Simulation summary

1. Zr on W's site beside O on Se's site in free-standing monolayer 2H-WSe2: HSE06 (remark: not checked against measurements) pair binding energy for neutral defects (positive = bound) 0.52 eV
2. Se divacancy (both sites in one atomic plane) in a puckered SnSe monolayer in vacuum: HSE06 (remark: not checked against measurements) pair binding energy for neutral defects (positive = bound) 0.28 eV
3. Re on Mo's site beside O on S's site in free-standing monolayer 2H-MoS2: rev-vdW-DF2 (remark: not checked against measurements) pair binding energy for neutral defects (positive = bound) -0.12 eV
4. Ta_W with an adjacent S vacancy in freestanding single-layer 2H-WS2: HSE06 (remark: not checked against measurements) pair binding energy for neutral defects (positive = bound) 0.09 eV
5. Ru2Si [Pnma], ruthenium-on-silicon-site plus silicon monovacancy pair: PBEsol (remark: not checked against measurements; its lowest form is Ru vacancy plus 2 × Ru on Si's site) pair binding energy for Ru vacancy and 2 × Ru on Si's site (positive = bound) 0.44 eV
6. Ni5Al3 [Cmmm], Al on Ni's site paired with one Ni vacancy, with the a axis shorter than b: PBEsol (remark: not checked against measurements) pair binding energy for Ni vacancy and Al on Ni's site (positive = bound) 0.06 eV
7. vacancy of B beside a vacancy of N in free-standing monolayer h-BN: rev-vdW-DF2 (remark: not checked against measurements) pair binding energy for neutral defects (positive = bound) 6.49 eV
8. Zr_Mo with an adjacent Te vacancy in freestanding single-layer 2H-MoTe2: rev-vdW-DF2 (remark: not checked against measurements) pair binding energy for neutral defects (positive = bound) 0.27 eV